Computed values

HISS gives InPd2F8 [#12] (uniaxially strained by +1% along [010]) a density of states within about 0.4 eV of the Fermi level of 0.100 states/eV per atom, an energy relative to the unstrained cell of 0.646 meV/atom and a uniaxial stress, positive in tension of 1.480 GPa. GGA-PBEsol predicts that InZn2Zr3 [#123] has a density of states within about 0.4 eV of the Fermi level of 0.796 states/eV per atom.